Simulation summary

crystal  space group  method  result  expt.
KZnPS₄  I-4, no. 82  r²SCAN+rVV10  rigidity modulus 16.3 GPa; Young's modulus 41.1 GPa  -
Nb₂Te  P4/mmm, no. 123  LDA  E_form -0.3 eV atom⁻¹  -
Pb2SnF6  P21/m  r²SCAN+rVV10  lowest optical phonon frequency at Γ 18 cm^-1; ω_max(Γ) with LO–TO splitting 450 cm^-1  -
Li3FeMoO5  P-1  r²SCAN+U  average volume per atom 9 Å^3/atom  -
CaLaMg₂  P4/mmm, no. 123  r2SCAN  average volume per atom 32 Å^3/atom  -
SrMg₅As₄  P-3m1, no. 164  r²SCAN+rVV10  magnetic moment per atom 0.0 μ_B/atom  -
pyrite-type copper diselenide  -  PBEsol  ξ0 (clean limit) 104 nm; λ⟨ω²⟩ 148 meV²; spread of SC gap Δ(k) over the FS 35 %; defect-free London length λL 69 nm; logarithmic average phonon frequency ω_log 12.3 meV  -
calcite-type iron borate  -  r²SCAN+U  maximum magnetic moment on an individual atom 4.05 μ_B; magnetization 0.00 T; magnetic energy difference ΔE = E_other − EFM (lowest-energy other order) -111 meV per magnetic atom  ordered moment 4.7 μB (for Fe, 77 K), saturation magnetisation 0.0115 T (300 K, weak ferromagnetic moment)
CsIBr2  R-3m  r2SCAN  average volume per atom 41 Å^3/atom  -
Pd₅InSb  P4/mmm, no. 123  PBE  average volume per atom 18 Å^3/atom  -
Li₃PS₄ (lithium thiophosphate)  R3m, no. 160  r2SCAN  average volume per atom 18 Å^3/atom  -
alpha-BiBr  C2/m  r²SCAN+rVV10  highest hole effective mass in any crystal direction 2.57 m_0; energy separation between the highest and second-highest valence bands at the VBM k-point 0.10 eV; closest approach in energy of the next band to the lowest conduction band in the vicinity of the CBM 0.01 eV; minimum splitting between the top two valence bands near the VBM 0.03 eV  -
Sn₆As₂P₃S  Cmmm, no. 65  r2SCAN  average volume per atom 23 Å^3/atom  -
CsRbHfCl₆  F-43m, no. 216  r2SCAN  calculated band gap 4.6 eV  -
Ta₄NiBeH  I222, no. 23  r2SCAN  volumetric mass density 14.07 g cm⁻³; E_compound − E_competing phases 40 meV/atom; cohesive energy Ec 6.30 eV atom⁻¹; D(EF) 0.82 per eV per atom  -
SnNb₂S₄  R-3m, no. 166  linear response in r²SCAN  electron-phonon coupling constant 1.14  -